According to r²SCAN on HSE06 geometries, Ti at the Hf position adjacent to Si at the Hf position in monoclinic hafnium oxide in P21/c, No. 14 (charge +1, spin 1/2, about C1 symmetry, nucleus: O with 1 Si at 1.77 Å and 2 Hf at 2.35 to 2.50 Å, with the most spin) (remark: a lower, rearranged state exists; in a test radical the isotropic part was over 25% off the all-electron value) has an isotropic hyperfine interaction with the oxygen-17 nucleus of -81.6 MHz and a ¹⁷O dipolar hyperfine coupling T (A∥ = a_iso + 2T) of -74.6 MHz.